crystal & space group & system & functional & remark & result \\
\hline
Sc$_2$MnGeTe$_5$ & P3m1, No. 156 & - & rev-vdW-DF2 & - & largest atomic spin magnetic moment 4.132 Bohr magnetons \\
Ni$_2$SiAl & P4/mmm, No. 123 & - & LDA (VWN) & - & DOS within ~0.2 eV of E$_F$ 0.273 states/eV per atom; average band velocity magnitude at E$_F$ 7.833 10⁵ m/s \\
CdZn3O4 & C2/m & on the lattice of MgZn3O4 & SevenNet-l3i5 (machine-learned potential) & without LO-TO splitting & top zone-centre optical mode 534 cm^-1 \\
tungsten ditelluride & - & nanosheet, in-plane ε$_{xx}$ = ε$_{yy}$ = -1.5% & r2SCAN meta-GGA & - & DOS within ~0.2 eV of E$_F$ 0.133 states/eV per atom; E$_{strain}$ 7.513 meV/atom; mean normal membrane stress (tension positive) -2.241 N/m \\
ordered MgS$_{0.5}$Se$_{0.25}$Te$_{0.25}$ & P3m1, No. 156 & - & GGA-PBE & - & formation energy per atom -1.21 eV atom⁻¹ \\
WO3 & P4/nmm & - & PET-OMAD-S (machine-learned potential) & - & isotropic shear modulus μ (Hill approximation) 94.73 GPa; Hill-averaged Young's modulus 240.3 GPa; relative energy E$_{rel}$ (reference: P$\bar{4}$21m structure) 3.75 meV/atom; Voigt-Reuss-Hill Poisson ratio ν$_{VRH}$ 0.268; longitudinal sound speed in the polycrystalline material 6.577 km/s; S-wave velocity of the polycrystalline material 3.700 km/s \\
CuAu-ordered GaAlN2 & P-4m2 & - & AM05 & - & volume 10.9 Å³ per atom \\
AlZrCN & P4/mmm, No. 123 & +1.5% (001) biaxial strain & GGA-PBE & without LO-TO splitting & top zone-centre optical mode 602 cm^-1 \\
RuB2 & Pmmn & -1% uniaxial strain along [001] & GGA-PBEsol & without LO-TO splitting & top zone-centre optical mode 823 cm^-1 \\
La$_3$Sn$_4$ & Cmcm, No. 63 & uniaxially strained by -2.25% along [010] & GGA-PBE & - & calculated energy band gap 0.00 eV \\
BaCa$_2$Ti$_3$O$_9$ & Cmmm, No. 65 & under 3 GPa pressure & DFT-LDA & - & volume 11.3 Å³ per atom \\
Mn$_2$CoNi & P4/mmm, No. 123 & - & GGA-PBEsol & - & magnetization M 2.16 μB/atom \\